rock salt GaN with Mg on 25% of the cation sites and Mo on 8.33% of the cation sites, stress-free, one quasi-random Ga32Mg12Mo4N48 cell / r²SCAN+rVV10 / effective CN of Ga 5.7 / average bond length of Ga 2.102 Å / effective CN of Mg 5.9 / average bond length of Mg 2.185 Å / effective CN of Mo 4.5 / average bond length of Mo 1.957 Å
Sr/Ti co-substituted GaN in the layered hexagonal phase, kept flat, with cation-site fractions of 4.17% and 4.17%, respectively, stress-free, Ga44Sr2Ti2N48 SQS supercell, one configuration / r²SCAN+rVV10 / effective CN of Ga 3.6 / average bond length of Ga 1.950 Å / effective CN of Sr 4.7 / average bond length of Sr 2.340 Å / effective CN of Ti 4.3 / average bond length of Ti 1.988 Å
zinc blende GaN with Sr on 8.33% of the cation sites and Ge on 8.33% of the cation sites, stress-free, one quasi-random Ga40Sr4Ge4N48 cell / r²SCAN+rVV10 / effective CN of Ga 3.9 / average bond length of Ga 1.952 Å / effective CN of Ge 3.9 / average bond length of Ge 1.889 Å / effective CN of Sr 4.0 / average bond length of Sr 2.364 Å
Mg/Hf co-substituted GaN in the layered hexagonal phase, kept flat, with cation-site fractions of 16.7% and 16.7%, respectively, in-plane cell vectors of the wurtzite phase's (0001) plane scaled by +2% biaxial strain, one special quasi-random Ga32Mg8Hf8N48 cell / r²SCAN+rVV10 / effective CN of Ga 3.4 / average bond length of Ga 1.917 Å / effective CN of Mg 3.9 / average bond length of Mg 2.049 Å / effective CN of Hf 4.3 / average bond length of Hf 2.059 Å
Mg/Sn co-substituted GaN in the layered hexagonal phase, kept flat, with cation-site fractions of 8.33% and 8.33%, respectively, stress-free, Ga40Mg4Sn4N48 SQS supercell, one configuration / r²SCAN+rVV10 / effective CN of Ga 3.6 / average bond length of Ga 1.950 Å / effective CN of Mg 4.2 / average bond length of Mg 2.085 Å / effective CN of Sn 4.4 / average bond length of Sn 2.078 Å
layered hexagonal (held flat) GaN with In on 16.7% of the cation sites, clamped to the wurtzite phase's (0001) plane at 0% biaxial strain, one quasi-random Ga40In8N48 cell / r²SCAN+rVV10 / effective CN of Ga 3.1 / average bond length of Ga 1.851 Å / effective CN of In 3.6 / average bond length of In 2.069 Å / effective CN of N 3.0 / average bond length of N 1.868 Å
monoclinic (P21/c) ZrO2 with Ga on 9.38% of the cation sites and V on 9.38% of the cation sites, stress-free, one quasi-random Zr26Ga3V3O64 cell / r²SCAN+rVV10 / effective CN of Ga 4.9 / average bond length of Ga 1.949 Å / effective CN of Zr 6.3 / average bond length of Zr 2.123 Å / effective CN of V 4.4 / average bond length of V 1.802 Å